We ran PET-MAD-S 1.6 (machine-learned potential) on Rh3RuOs2Ba3P6 in F222, orthorhombic and found that its transverse speed of sound in a polycrystal is 2.451 km/s and its elastic Debye temperature is 298.7 K.
We ran MACE-MPA-0 (machine-learned potential) on Pt2Pd4Fe2V in C2/m, monoclinic and found that its transverse speed of sound in a polycrystal is 2.457 km/s and its elastic Debye temperature is 335.8 K.
We ran SevenNet-l3i5 (machine-learned potential) on HfZrAu10Ag4 in Cmmm and found that its transverse speed of sound in a polycrystal is 1.104 km/s and its elastic Debye temperature is 141.5 K.
When Cd2SiGeP4 in I-4, tetragonal is calculated with SevenNet-0 (machine-learned potential), the transverse speed of sound in a polycrystal is 2.261 km/s and the elastic Debye temperature is 268.3 K.